DFT results

Crystal & Symmetry & measured & Functional & Result \\
\hline
AgInTeS & #24 & - & Boltzmann equation in the hybrid HSE06 & relative coherence contribution to the lattice thermal conductivity at 300 K (BTE, HSE06) 9.93 %; lattice thermal conductivity anisotropy κ_max/κ_min at 300 K (HSE06) 1.08; phonon thermal conductivity κph at 300 K in the direction of poorest heat conduction, calculated with HSE06 0.87 W m-1 K-1; mean relative phonon linewidth at 300 K (HSE06) 4.7 %; HSE06-BTE ⟨κl⟩ at 300 K 0.91 W m-1 K-1 \\
Mg2ZnN2 & #139 & - & Boltzmann equation in the hybrid HSE06 & relative coherence contribution to the lattice thermal conductivity at 300 K (BTE, HSE06) 1.72 %; κL anisotropy (max/min) at 300 K from the HSE06 phonon BTE 1.25; κL along the lowest-κ direction at 300 K (HSE06, BTE) 15.20 W m-1 K-1; mean relative phonon linewidth at 300 K (BTE, HSE06) 1.68 %; Tr(κph)/3 at 300 K at the HSE06 level 16.48 W m-1 K-1 \\
rhombohedral LAO & #167 & thermal conductivity = 0.32 W/(cm K) (single crystal, substrate at superconducting YBCO bolometer operating temperature) & Boltzmann equation in the hybrid HSE06 & relative coherence contribution to the lattice thermal conductivity at 300 K (BTE, HSE06) 8.27 %; κL anisotropy (max/min) at 300 K from the HSE06 phonon BTE 1.29; κL along the lowest-κ direction at 300 K (HSE06, BTE) 8.05 W m-1 K-1; mean relative phonon linewidth at 300 K (BTE, HSE06) 2.18 %; Tr(κph)/3 at 300 K at the HSE06 level 8.83 W m-1 K-1 \\
ordered Sc0.5Al0.5N & #26 & - & Boltzmann equation in the hybrid HSE06 & relative coherence contribution to the lattice thermal conductivity at 300 K (BTE, HSE06) 0.32 %; κL anisotropy (max/min) at 300 K from the HSE06 phonon BTE 1.53; κL along the lowest-κ direction at 300 K (HSE06, BTE) 40.25 W m-1 K-1; mean relative phonon linewidth at 300 K (BTE, HSE06) 0.55 %; Tr(κph)/3 at 300 K at the HSE06 level 53.45 W m-1 K-1 \\
YAP (yttrium orthoaluminate) & - & thermal conductivity = 11 W/(m K) (orthorhombic) & Boltzmann equation in the hybrid HSE06 & relative coherence contribution to the lattice thermal conductivity at 300 K (BTE, HSE06) 5.56 %; κL anisotropy (max/min) at 300 K from the HSE06 phonon BTE 1.24; κL along the lowest-κ direction at 300 K (HSE06, BTE) 9.56 W m-1 K-1; mean relative phonon linewidth at 300 K (BTE, HSE06) 1.58 %; Tr(κph)/3 at 300 K at the HSE06 level 10.9 W m-1 K-1 \\
CuInSeS & #24 & - & Boltzmann equation in the hybrid HSE06 & relative coherence contribution to the lattice thermal conductivity at 300 K (BTE, HSE06) 1.89 %; κL anisotropy (max/min) at 300 K from the HSE06 phonon BTE 1.07; κL along the lowest-κ direction at 300 K (HSE06, BTE) 5.49 W m-1 K-1; mean relative phonon linewidth at 300 K (BTE, HSE06) 2.82 %; Tr(κph)/3 at 300 K at the HSE06 level 5.7 W m-1 K-1 \\
ZnAlAsS & #160 & - & Boltzmann equation in the hybrid HSE06 & relative coherence contribution to the lattice thermal conductivity at 300 K (BTE, HSE06) 0.50 %; κL anisotropy (max/min) at 300 K from the HSE06 phonon BTE 1.01; κL along the lowest-κ direction at 300 K (HSE06, BTE) 17.84 W m-1 K-1; mean relative phonon linewidth at 300 K (BTE, HSE06) 0.99 %; HSE06-BTE ⟨κl⟩ at 300 K 17.90 W m-1 K-1; average lattice thermal conductivity at 300 K for a grain size of 20 nm (HSE06) 3.835 W m-1 K-1 \\
Cd3BeS4 & #121 & - & Boltzmann equation in the hybrid HSE06 & relative coherence contribution to the lattice thermal conductivity at 300 K (BTE, HSE06) 1.21 %; κL anisotropy (max/min) at 300 K from the HSE06 phonon BTE 1.09; κL along the lowest-κ direction at 300 K (HSE06, BTE) 7.02 W m-1 K-1; mean relative phonon linewidth at 300 K (BTE, HSE06) 1.23 %; Tr(κph)/3 at 300 K at the HSE06 level 7.43 W m-1 K-1 \\
CuGa2AsTe2 & #119 & - & Boltzmann equation in the hybrid HSE06 & relative coherence contribution to the lattice thermal conductivity at 300 K (BTE, HSE06) 0.54 %; κL anisotropy (max/min) at 300 K from the HSE06 phonon BTE 1.83; κL along the lowest-κ direction at 300 K (HSE06, BTE) 7.54 W m-1 K-1; mean relative phonon linewidth at 300 K (BTE, HSE06) 0.76 %; Tr(κph)/3 at 300 K at the HSE06 level 11.72 W m-1 K-1 \\
HgGaSbTe & R3m & - & Boltzmann equation in the hybrid HSE06 & relative coherence contribution to the lattice thermal conductivity at 300 K (BTE, HSE06) 2.00 %; κL anisotropy (max/min) at 300 K from the HSE06 phonon BTE 1.59; κL along the lowest-κ direction at 300 K (HSE06, BTE) 1.95 W m-1 K-1; mean relative phonon linewidth at 300 K (BTE, HSE06) 3.00 %; Tr(κph)/3 at 300 K at the HSE06 level 2.7 W m-1 K-1 \\
LaAuO2 & #166 & - & Boltzmann equation in the hybrid HSE06 & relative coherence contribution to the lattice thermal conductivity at 300 K (BTE, HSE06) 1.25 %; κL anisotropy (max/min) at 300 K from the HSE06 phonon BTE 1.44; κL along the lowest-κ direction at 300 K (HSE06, BTE) 8.02 W m-1 K-1; mean relative phonon linewidth at 300 K (HSE06) 2.8 %; Tr(κph)/3 at 300 K at the HSE06 level 9.21 W m-1 K-1 \\
chalcopyrite BeGeAs2 & - & - & Boltzmann equation in the hybrid HSE06 & relative coherence contribution to the lattice thermal conductivity at 300 K (BTE, HSE06) 0.00 %; κL anisotropy (max/min) at 300 K from the HSE06 phonon BTE 1.02; κL along the lowest-κ direction at 300 K (HSE06, BTE) 49.99 W m-1 K-1; mean relative phonon linewidth at 300 K (BTE, HSE06) 0.20 %; Tr(κph)/3 at 300 K at the HSE06 level 50.6 W m-1 K-1 \\